Simulation summary

Ti6AgSn in P-6m2
functional: DFT-r2SCAN
remark: doubtful: the average over energy may be far from the value at the Fermi level itself, and can even change the other way
average DOS within approximately ±0.2 eV of the Fermi level: 1.113 states/eV per atom

Sc3Pd2Ni in P4/mmm
functional: mBEEF
average DOS within approximately ±0.2 eV of the Fermi level: 0.590 states/eV per atom

TiCuZnAl in Pmmm
functional: DFT-HSE06
remark: doubtful: it relaxed to a cell whose proportions differ from the given one's by over 8%
average DOS within approximately ±0.2 eV of the Fermi level: 0.426 states/eV per atom
⟨vF⟩: 5.351 10⁵ m/s
isotropic shear modulus μ (Hill approximation): 49.27 GPa
Young's modulus E in the Hill approximation: 129.3 GPa
ν (Hill average): 0.313
longitudinal wave velocity of the polycrystalline aggregate: 5.574 km/s

ReTe2 in P63/mmc
functional: DFT (LDA)
average DOS within approximately ±0.2 eV of the Fermi level: 0.924 states/eV per atom

RuPt in P4/mmm, +1.8% shear strain between [100] and [001]
functional: DFT-HSE06
average DOS within approximately ±0.2 eV of the Fermi level: 1.072 states/eV per atom
⟨vF⟩: 5.617 10⁵ m/s
E_strain: 2.944 meV per atom
shear stress σs: 3.762 GPa

Ge3N2 in R-3m
functional: HISS
average DOS within approximately ±0.2 eV of the Fermi level: 0.174 states/eV per atom

TiMoGe2Si2 in Amm2, -2% uniaxial strain along [001]
functional: DFT-PBEsol
average DOS within approximately ±0.2 eV of the Fermi level: 0.416 states/eV per atom
E_strain: 6.068 meV per atom
σ_uniaxial (tensile > 0): -6.814 GPa

ZnCAs2 in R-3m
functional: LAK
average DOS within approximately ±0.2 eV of the Fermi level: 0.379 states/eV per atom
⟨vF⟩: 7.083 10⁵ m/s

AgY2 in P4/mmm, on the lattice of MgY2
functional: DFT (LDA)
average DOS within approximately ±0.2 eV of the Fermi level: 1.056 states/eV per atom

HfZrSnTe6 in P312
functional: DFT-r2SCAN
average DOS within approximately ±0.2 eV of the Fermi level: 0.480 states/eV per atom

Ti3NiRh2 in P4/mmm
functional: DFT-HSE06
average DOS within approximately ±0.2 eV of the Fermi level: 0.695 states/eV per atom

barium disilicide in P6/mmm, +1% uniaxial strain along [11-20], other dimensions held
functional: DFT-PBEsol
average DOS within approximately ±0.2 eV of the Fermi level: 0.592 states/eV per atom
⟨vF⟩: 5.454 10⁵ m/s
E_strain: 0.750 meV per atom
σ_uniaxial (tensile > 0): 0.704 GPa

Ca2Ni3 in P-3m1
functional: DFT-r2SCAN
average DOS within approximately ±0.2 eV of the Fermi level: 0.806 states/eV per atom

Sc4SiSeS2 in P2/m
functional: DFT-PBEsol
average DOS within approximately ±0.2 eV of the Fermi level: 0.389 states/eV per atom
isotropic shear modulus μ (Hill approximation): 59.82 GPa
Young's modulus E in the Hill approximation: 148.2 GPa
ν (Hill average): 0.239
longitudinal wave velocity of the polycrystalline aggregate: 6.631 km/s
transverse acoustic velocity vT in polycrystalline form: 3.885 km/s

molybdenum mononitride in P6_3/mmc
functional: MS-PBEl
average DOS within approximately ±0.2 eV of the Fermi level: 0.356 states/eV per atom

Sr2AuAg in P4/mmm
functional: HISS
average DOS within approximately ±0.2 eV of the Fermi level: 0.696 states/eV per atom
⟨vF⟩: 5.754 10⁵ m/s
isotropic shear modulus μ (Hill approximation): 15.44 GPa
Young's modulus E in the Hill approximation: 39.55 GPa
stiffness matrix element C11: 55.96 GPa
stiffness matrix element C12: 17.38 GPa

Ta2V3 in Fmmm, at 4 GPa
functional: DFT-PBEsol
average DOS within approximately ±0.2 eV of the Fermi level: 1.319 states/eV per atom

CsCl-type VRu, -2% biaxial strain in the (111) plane
functional: HISS
average DOS within approximately ±0.2 eV of the Fermi level: 0.880 states/eV per atom
⟨vF⟩: 5.113 10⁵ m/s
E_strain: -5.069 meV per atom
direction-averaged in-plane stress σip (positive for tension): -4.959 GPa

TiAu2Zn in P4/mmm, on the lattice of ScAu2Zn
functional: OFR2
average DOS within approximately ±0.2 eV of the Fermi level: 0.617 states/eV per atom
⟨vF⟩: 4.814 10⁵ m/s
DOS spin polarization near EF: 25.46 %
highest spin magnetic moment among all atomic sites: 0.751 μB

distrontium cuprate in Immm, +2% biaxial strain in the (010) plane
functional: DFT-PBEsol
average DOS within approximately ±0.2 eV of the Fermi level: 0.122 states/eV per atom
E_strain: 6.937 meV per atom
direction-averaged in-plane stress σip (positive for tension): 3.769 GPa

L10 VPt
functional: DFT (LDA)
average DOS within approximately ±0.2 eV of the Fermi level: 0.718 states/eV per atom
⟨vF⟩: 4.475 10⁵ m/s

Cu3Au2Sn in C2/m, -1% biaxial strain in the (010) plane
functional: DFT-r2SCAN
average DOS within approximately ±0.2 eV of the Fermi level: 0.291 states/eV per atom

Co2HfSi2 in I4/mmm, +1.2% shear strain between [100] and [001]
functional: LAK
average DOS within approximately ±0.2 eV of the Fermi level: 0.386 states/eV per atom

Ta2PtPd in Amm2, on the lattice of Zr2PtPd
functional: r2SCAN+SOC
average DOS within approximately ±0.2 eV of the Fermi level: 1.176 states/eV per atom
⟨vF⟩: 2.353 10⁵ m/s